[r2SCAN meta-GGA] Ga for Si in the film (site 10, with 5 Pt as neighbours) at a contact of amorphous Pt0.50Si0.50 on Si, sample 3: volume added by the dopant = 0.752 Å³, energy left once the dopant is taken out = 0.00067 eV, volume change left once the dopant is taken out, in size = 0.0079 Å³
[r²SCAN (VASP, on a learned potential's structure)] Ga hopping along O-Si⁴⁺-O at a Si(001)/SiO2 interface, model B (around 4: Si-O-Si 125° and 131°): formation energy relative to the atom in crystalline Si = 2.65 eV, energy change in the hop = 1.28 eV
[r²SCAN (PySCF)] H3Si-PH2 bond activation by insertion of SiH(OH): binding energy of the complex = 49.84 kJ/mol, insertion barrier = -12.40 kJ/mol, reaction energy = -193.80 kJ/mol
[HSE06 with spin–orbit coupling] amorphous Ti0.50(Si,Ge)0.50 contact to Si0.5Ge0.5 with Sb replacing Ge in the film (wide sample 3, site 17, neighbouring atoms 5 Ti, 1 Ge and 3 Si): segregation energy from the bulk = -0.336 eV, shift of the electron barrier = 0.00492 eV
[HSE06 (our DFT code)] O-covered Al(111) under a strain of -2.5%: O adsorption energy at 1/4 ML = -4.28 eV, O adsorption energy from 1/4 to 1/2 ML = -4.57 eV, O adsorption energy from 1/2 to 1 ML = -4.78 eV, change in work function at 1/4 ML = 0.39 eV
[PET-MAD (a learned potential)] Na hopping along O-Sb(for Si⁴⁺)-CH2(for O) in amorphous SiO2, model D (around 16: Si-O-Si 115° and 123°): formation energy relative to the atom in crystalline Si = -3.74 eV, energy change in the hop = 0.879 eV
[LDA (SIESTA, unrelaxed, basis: double-ζ polarised)] a Σ13(510) grain boundary in Mo with S in hole 1: specific resistance = 0.6708 fΩ m²
[the mean of r²SCAN and BEEF-vdW] O2 on the (111) face of palladium with 3/8 of a monolayer of O adatoms at sites away from the pair (remark: may be unconverged): work function before O2 arrives = 6.20 eV